Calculated properties

With DFT-r2SCAN, we obtain for the S_{O} defect (next to 1 Cd, 3 Na and 2 Sn) in Na2CdSnO4 (space group P2/m) (site fraction 1/16) a cell parameter a of 5.814 Å, a unit-cell edge length b of 3.264 Å, a unit cell dimension c of 5.859 Å, an avg. dopant–NN distance (6 neighbors) of 2.542 Å and a per-atom volume change ΔV/V0 of 4.311 %.
Calculations on the K2NaTiOF5(100) surface (space group I4mm) (t_film = 11.7 Å) with HSE12s (remark: doubtful: it includes the strain energy of another functional's geometry) yield an E_surf of 0.4 J/m^2.
With HISS, we obtain for a sheet of InGa5Te4S2 (space group Cm) (1 layer) a calculated band gap of 2.6 eV.
Calculations on the neutral Va_{W} defect in NbWIr2 (space group Pmmm) (supercell size: 32 atoms) with DFT-r2SCAN yield an electronic density of states near the Fermi level (within about 0.4 eV) of 0.719 states/eV per atom.
Calculations on Ta4Mo4Si4BC11 (space group P3m1) with WC yield an electronic density of states near the Fermi level (within about 0.4 eV) of 0.443 states/eV per atom.
With N12, we obtain for ordered In0.6Ga0.4P0.2Sb0.8 (space group R3m) an electronic density of states near the Fermi level (within about 0.4 eV) of 0.102 states/eV per atom.
Calculations on the neutral Ba_{i} defect in ordered Ba0.5Sr0.5Al2O4 (space group P-31m) (42-site supercell, all Δμ = 0 relative to the elemental phases) with DFT-HSE06 yield a defect formation enthalpy ΔHf of 6.1 eV.
With DFT-HSE06, we obtain for the neutral Si_{Rh} defect (11-fold site) in NbRh5Si (space group P4/mmm) (supercell size: 28 atoms) an electronic density of states near the Fermi level (within about 0.4 eV) of 0.479 states/eV per atom.
With DFT-r2SCAN, we obtain for the P_{N} defect in Mn6CN2 (space group P-31m) (site fraction 1/6) a cell parameter a of 4.993 Å, a unit cell dimension c of 4.419 Å, an avg. dopant–NN distance (6 neighbors) of 2.206 Å and a per-atom volume change ΔV/V0 of 5.362 %.
With DFT-r2SCAN, we obtain for SrCaGe (space group P4/nmm) a ΔEf of -0.7 eV per atom.
With DFT-r2SCAN, we obtain for the Pt_{Ni} defect in TaNbNi (space group Fmmm) (site fraction 1/12) a cell parameter a of 4.875 Å, a unit-cell edge length b of 8.709 Å, a unit cell dimension c of 8.876 Å, an avg. dopant–NN distance (10 neighbors) of 2.661 Å and a per-atom volume change ΔV/V0 of 1.169 %.
Calculations on the Hg2ZnSTe2(11-20) surface (space group P3m1) (t_film = 4.4 Å) with TASK yield a calculated lowest direct bandgap of 2.307 eV.
Calculations on AuAg4 (space group R-3m) with EAM (force field) yield a softest optical mode frequency at q = 0 (negative if unstable) of 35.98 cm⁻¹.
With DFT (LDA), we obtain for the IrCo2Al(110) surface (space group P4/mmm) (t_film = 5.5 Å) a largest atomic spin magnetic moment of 0.703 μB.
With DFT-PBEsol, we obtain for LaFe2PN (space group Cmcm) an electronic density of states near the Fermi level (within about 0.4 eV) of 0.784 states/eV per atom.
With rVV10, we obtain for Li2RuBr6 (space group P-31m) a bulk modulus B of 20 GPa.